Formula  Symmetry  System  Functional  Remark  Result
ordered Ga0.25Al0.75P  P-43m  point defect Ba_Al, ordered alloy, at the chemical-potential limit that minimizes the defect formation energy, μ_Ba = -2.41 eV and μ_Al = -1.19 eV referenced to the elements  r²SCAN with HSE06 band edges  not converged with the cell's size; not checked against measurements  formation energy with Fermi level at valence band top (charge -1) 5.21 eV
amorphous multicomponent oxide with In, Ga and Zn cations in a mole ratio of 3:2:1  -  In atom (bonded to 6 O at 2.13 to 2.52 Å), no defects, quench #5  r2SCAN  such values missed their lab check, which had only other elements; a learned potential made the glass  quadrupole coupling C_Q of ¹¹⁵In -81 MHz; field-gradient asymmetry η 0.45
formation of GaCl2(OOH)(H2O) and Ga(OH)3(H2O) from H2O2 and Ga(OH)2(OGaCl2(H2O))(H2O) in aqueous solution  -  1 M undissociated species in pure water, implicit solvent only  ωB97M-V/SMD//B3LYP-D4  checked against only a few measurements  Gibbs energy of reaction at 25 °C 52.2 kJ/mol; electronic energy of reaction 64.7 kJ/mol
anatase (titanium dioxide)  -  vanadium-for-Ti substitution, net magnetization 0 μB (q = +1), 1 μB (q = 0)  DD-r²SCAN  the host also self-traps holes; such values missed their lab check  emission width at 0 K (hole capture at charge 0) 0.49 eV
A-type lanthanum oxide  -  point defect Sn_La, net magnetization 1 μB (q = 0), 0 μB (q = -1)  r²SCAN + one-dimensional multiphonon theory with HSE06 coupling  one charge is never the lowest (negative U); other routes probably dominate; such values missed their lab check badly, and real capture can be far faster  direct multiphonon capture cross-section at 300 K (electron capture at charge 0) 1.5e-21 cm²
HfSiO4  I41/amd  Al on Si's site next to Al on Si's site, charge -1, spin 1/2, about Cs symmetry, nucleus: O with 1 Al at 1.81 Å and 2 Hf at 2.19 to 2.33 Å, with the most spin  HSE06  this charge is never the stable one  net p spin on the atom (in its PAW sphere) 0.648 electrons
gas-phase ligand-exchange reaction HfH3F + SiH4 → HfH4 + SiH3F  -  -  PBE0-D3(BJ)//ωB97X-D3(BJ)  not checked against measurements; the saddle lies below the separated products  activation enthalpy at 298 K (from separated reactants, singlet path) 99.9 kJ/mol
amorphous multicomponent oxide with In, Ga and Zn cations in a mole ratio of 4:1:1  -  O atom (bonded to 2 In and 1 Ga; 2.77 Å from the defect) at an O vacancy holding one H (charge +1; as H on metal; the missing O was bonded to 4 In; nearest metals In at 2.1 Å, In at 2.3 Å, In at 2.5 Å, In at 2.6 Å and Ga at 3.3 Å)  HSE06 on r²SCAN geometries  such values missed their lab check; a learned potential made the glass  quadrupole coupling C_Q of ¹⁷O 5.97 MHz
4H-silicon carbide  P6_3mc  B_Si–Cl_C pair, 4H polytype, charge +1, spin 1/2, on the hexagonal site of C and the quasi-cubic site of Si, about C1 symmetry, nucleus: Si with 3 C at 1.83 Å, 1 Cl at 2.48 Å and 3 Si at 2.64 Å, with the most spin  DD-PBE0 on HSE06 geometries  -  net spin on the atom (in its Voronoi cell) 0.304 electrons
magnesium oxide  -  Li_Mg–N_O pair, charge +3, spin 1/2, about Cs symmetry, nucleus: Li with 3 O at 1.84 to 1.85 Å, 1 N at 1.86 Å and 3 Mg at 2.45 Å, part of the defect, 1.86 Å from the atom with the most spin  r²SCAN on HSE06 geometries  -  isotropic ⁷Li hyperfine coupling a 30.1 MHz; axial ⁷Li hyperfine coupling b (A∥ = a + 2b) 4.93 MHz; quadrupole coupling eQVzz/h of ⁷Li -0.36 MHz; net spin on the atom (in its Voronoi cell) 0.030 electrons
amorphous multicomponent oxide with In, Ga and Zn cations in a mole ratio of 10:1:1  -  O atom (bonded to 3 In and 1 Zn; 3.71 Å from the defect) at an O vacancy (charge 0; the missing O was bonded to 2 In and 1 Ga; nearest metals Ga at 1.5 Å, In at 1.6 Å, In at 2.3 Å, In at 3.2 Å and In at 3.5 Å)  r2SCAN  not checked against measurements; a learned potential made the glass; with the core hole its sign may differ  initial-state O 1s binding-energy shift (relative to its element's mean in the defect-free film) -0.18 eV; initial-state O 1s binding-energy shift (relative to the same atom without the defect) 0.07 eV
near-interface interstitial H atom in the pseudomorphic In0.5Ga0.5P-on-GaAs(001) stack  -  d = 0.4 Å from interface 1 into GaAs, 1 P bond(s) for q = +1, 1 Ga bond(s) for q = -1  HISS  one site in one model; its depth differs with its charge; the same calculation in HSE06 missed its lab check  effective correlation energy U (charge 0) -0.82 eV
amorphous InGaZnO4 with 6.9 OH per nm²  -  band of the O-H stretch of weakly hydrogen-bonded OH bonded to Ga (one mode per cell) at the reacting site before the step O-H* + Si(OEt)4 → O-Si(OEt)3* + EtOH, 1.2 nm² cell  rev-vdW-DF2  such values missed their lab check in r2SCAN+rVV10; one small patch, and a learned potential made the glass  harmonic wavenumber 3661 cm-1
Ti–N bond scission by HF(aq) in the Ti(OH)3-NHTi(OH)3 cluster model of an oxidized Ti nitride surface  -  3 additional explicit H₂O, etchant at 1 mol L⁻¹, path starting with binding of the new group at the metal center  ωB97M-V/SMD//B3LYP-D4  this method missed its lab check; the change with temperature is unreliable; rough, as its top isn't a saddle; the metal has fewer neighbors than in many solids, so may react far more easily than its film; the metal may hold too few waters; ωB97M-V's barriers on metals are below measured ones; forms with a further bridge, which can be much lower, were left out  Gibbs energy barrier at 80 °C (largest rise from the reactants or any minimum reached first) 25.5 kJ/mol; log10 of the Eyring rate per bond in s⁻¹ (80 °C, 1 mol/L of etchant) 9.1
Si_Ga near the a-HfO2/a-InGa3Zn2O8 interface  -  at a depth of 0.6 Å in amorphous InGa3Zn2O8 from interface 2, 4-fold coordinated by O  HISS  one site in one model; shallow levels aren't counted  stable charge across the gap of amorphous InGa3Zn2O8 1 e
As on Ga's site with added H near the interface of Al2O3 on cation-terminated In0.5Ga0.5As(001)  -  depth 0.6 Å in In0.5Ga0.5As from interface 1, upper cation-terminated In0.5Ga0.5As(001)/Al2O3 interface  TASK  one site in one model; a metastable level in HSE06; the passivant doesn't stay bonded at the defect; the same calculation in HSE06 missed its lab check  transition level above valence band of In0.5Ga0.5As (+3/+2) 0.07 eV